Calculated properties

crystal & symmetry & case & method & remark & result \\
\hline
Y2Pt3PdGe4 & P-4m2 & neutral vacancy on the Ge sublattice (VGe) (site 3 of 3), 30-atom simulation cell, with respect to the elemental phases & OFR2 & doubtful: it includes the strain energy of another functional's geometry & formation energy E_f 2.30 eV \\
triiron aluminide (Fe3Al) & P63/mmc & (10-10) face, 8.8 Å thick & hybrid DFT (HSE06) & - & magnetic moment per atom 2.07 Bohr magnetons per atom \\
Ta2NbRu4Co5 & Pm & neutral vacancy on the Ru sublattice (VRu) (next to 6 Co, 1 Nb, 2 Ru and 3 Ta), 24-atom simulation cell, with respect to the elemental phases & DFT (r2SCAN) & - & formation energy E_f 2.24 eV \\
ZnAl3 & P4/mmm & (110) surface, 8.0 Å film & DFT (PBEsol) & - & D(E) averaged from about 0.2 eV below to about 0.2 eV above E_F 0.446 states/eV per atom \\
YFBr2 & P63/mmc & sheet, 1 layer & DFT-LDA & - & ionisation energy 7.65 eV \\
Hf4Pt2NiPdGe4 & Cm & - & DFT-LDA & - & orientationally averaged effective hole mass (harmonic average) 0.443 mₑ \\
Zr2WGe2 & P4/mbm & Ta substitutional on Zr (TaZr), substitution level 1/12 & hybrid DFT (HSE06) & - & D(E) averaged from about 0.4 eV below to about 0.4 eV above E_F 0.280 states/eV per atom \\
Hf3WC4 & C2/m & - & PET-OMAD-S (machine-learned potential) & - & lowest zone-centre optic mode frequency (negative when imaginary) 106.4 cm-1 \\
Nb5TiC6 & C2/m & neutral vacancy on the Nb sublattice (VNb) (site 3 of 3), cell size N_atoms = 36 & DFT (PBEsol) & - & D(E) averaged from about 0.4 eV below to about 0.4 eV above E_F 0.306 states/eV per atom \\
Bi3Te4 & Cmmm & - & AM05 & - & D(E) averaged from about 0.4 eV below to about 0.4 eV above E_F 0.397 states/eV per atom \\
TaNb2Fe8Al & P3m1 & Cu substituting for Fe (site 2 of 4), 1 in 24 & DFT (PBEsol) & - & substitution energy 0.64 eV \\
MgTi & P4/nmm & (101) surface, 16.4 Å film & DFT (PBEsol) & - & E_vac − E_F 3.65 eV \\